First-principles data

Calculations on Pd2AuSbSn (P3m1) with PET-MAD-S 1.6 (machine-learned potential) yield a lowest ω_opt(Γ) (< 0 if imaginary) of 40.44 cm-1.

Calculations on YSeH (P-6m2) (+0.8% uniaxial strain along [11-20]) with r2SCAN yield a volume of 16.7 Å3/atom.